Task: estimate the PBEsol interface lineup with HSE06 oxide band edges result for the TiC electrode on a bilayer dielectric of 1.8-nm-thick HfO2 and 0.7-nm-thick SiO2 with 3 nitrogen atom(s) in the oxygen plane and 4 hafnium atom(s) in the contact plane.
Answer: effective work function of the gate electrode (Φm,eff) 3.84 eV

Task: estimate the PBEsol interface line-up with HSE06 oxide band edges result for ZrN on 1.8 nm HfO2 and 0.7 nm SiO2, cap plane with 1 Al and 1 Y, oxygen plane with 3 vacant, contact plane with 4 vacant.
Answer: effective work function of the gate electrode (Φm,eff) 4.65 eV

Task: estimate the PBEsol interface line-up with HSE06 oxide band edges result for the TiN electrode on the HfO2/SiO2 bilayer (2.35 nm/0.4 nm) with 1 scandium and 2 zirconium atoms at the cap plane, 3 O-plane and 4 contact-plane sites unoccupied, and 1 carbon atom(s) at the second plane.
Answer: effective work function of the gate electrode (Φm,eff) 4.74 eV